Calculated properties

Calculations on rhombohedral Ga₃AlCa₂B₄O₁₄ [R3] with BEEF-vdW (remark: doubtful: it includes the strain energy of another functional's geometry) yield a mixing energy relative to CaAl₂B₂O₇ and CaGa₂B₂O₇ in the R3̄c structure of -0.325 meV/atom.